Simulation summary

Calculations on zincblende CdSe [F-43m, No. 216] (-1.5% axial strain in the [001] direction) with PET-OMat-S (machine-learned potential) yield a total energy per atom referenced to zero strain of 0.469 meV atom⁻¹ and an axial stress under uniaxial loading (tensile positive) of -0.344 GPa. Calculations on orthorhombic NiNbGe2Si2 [F222, No. 22] (lattice parameters set to HfNiGe2Si2 values) with DFT (PBE) yield a density of states N(E) averaged over approximately EF ± 0.2 eV of 0.633 states/eV per atom. Calculations on trigonal Al2Mo3TiC2 [P3m1, No. 156] ([0001] axis strained by +2%, remaining dimensions unchanged) with DFT (PBEsol) yield a nearest-neighbor distance averaged over all atoms of 2.272 Å, a distance from molybdenum to the closest atom in its first coordination shell of 2.104 Å and a longest Mo bond length in the first coordination shell of 2.109 Å. Calculations on Al2NP [P3m1] (-4.5% biaxial strain in the (0001) plane) with DFT (PBE) yield a strain perpendicular to the (0001) plane of 2.422 %. With GFN1-xTB (tight binding), we obtain for monoclinic SnSi11 [Cm, No. 8] (-2.25% axial strain in the [001] direction) a mean atomic volume of 22.4 Å³ per atom. With DFT (r2SCAN), we obtain for TiCoSi4 [Amm2] an E_form of -0.19 eV per atom. With PET-OMat-S (machine-learned potential), we obtain for orthorhombic Ag6Cl5I [Cmmm, No. 65] a B0 of 41 GPa. With SevenNet-0 (machine-learned potential), we obtain for Ga2AlP3 [Cc] a total-energy difference E − E(ordered Imm2) of -0.027 meV atom⁻¹. With PBE0, we obtain for monoclinic W2GaCuO8 [C2/c, No. 15] (-2% (100) biaxial strain) a calculated Eg^dir of 2.589 eV. Calculations on trigonal ordered Ge0.25Si0.75O2 [P3, No. 143] (-1% (10-10) biaxial strain) with PET-OMat-S (machine-learned potential) yield a mean atomic volume of 16.3 Å³ per atom. Calculations on orthorhombic ZnMg5S6 [Cmmm, No. 65] with DFT (PBEsol) yield a calculated band-gap energy of 1.34 eV. Calculations on trigonal ordered Cd0.25Zn0.75S [P3m1, No. 156] ([0001] axis strained by +2.4%, remaining dimensions unchanged) with MACE-MPA-0 (machine-learned potential) yield a total energy per atom referenced to zero strain of 4.654 meV atom⁻¹ and an axial stress under uniaxial loading (tensile positive) of 2.827 GPa. With DFT (PBEsol), we obtain for monoclinic ordered Al0.625Ga0.375 [C2/m, No. 12] a mean atomic volume of 16.8 Å³ per atom. Calculations on GeSiC2 [P-6m2] with r2SCAN+D3(BJ) yield a mean atomic volume of 15.0 Å³ per atom. With PET-MAD-S 1.6+D3(BJ) (machine-learned potential), we obtain for beta-BiI (+2.4% (100) biaxial strain) a total energy per atom referenced to zero strain of 3.733 meV atom⁻¹ and a ⟨σ∥⟩ (tension positive) of 0.602 GPa. With PBE+D3(BJ), we obtain for V2WMoS8 [P-6m2] (+2% uniaxial strain along [1-100]) a density of states N(E) averaged over approximately EF ± 0.4 eV of 0.290 states/eV per atom, a degree of spin polarisation around EF of -21.61 %, a maximum atom-resolved spin moment of 0.628 Bohr magnetons, a total energy per atom referenced to zero strain of 4.100 meV atom⁻¹ and an axial stress under uniaxial loading (tensile positive) of 3.839 GPa. With CHGNet 0.3.0 (machine-learned potential), we obtain for HfVO4 [P4/mmm] (at 6 GPa) a mean atomic volume of 9.9 Å³ per atom. Calculations on monoclinic AlGa5N5As [Cm, No. 8] with SevenNet-l3i5 (machine-learned potential) yield a mean atomic volume of 13.1 Å³ per atom. Calculations on rocksalt ZrN [Fm-3m, No. 225] (+2.4% equibiaxial strain in (001), other strain components zero) with DFT (r2SCAN) yield a lowest optical phonon frequency at Γ (imaginary shown as negative) of 423.0 cm-1. Calculations on trigonal Pt7Ge2Si2 [P3m1, No. 156] with DFT (r2SCAN) yield a density of states N(E) averaged over approximately EF ± 0.4 eV of 0.243 states/eV per atom. Calculations on monoclinic Al4PAs2Sb [Pm, No. 6] with PET-MAD-S 1.6 (machine-learned potential) yield a B0 of 65 GPa. With r2SCAN+rVV10, we obtain for wurtzite Si0.5Ge0.5 [P63mc, No. 186] a mean atomic volume of 21.3 Å³ per atom. With HSE06@PBE, we obtain for trigonal NaCs2F3 [P-3m1, No. 164] a calculated Eg^dir of 7.787 eV. With DFT (PBEsol), we obtain for monoclinic InAg [C2/m, No. 12] (-3.6% (001) biaxial strain) a mean atomic volume of 19.3 Å³ per atom.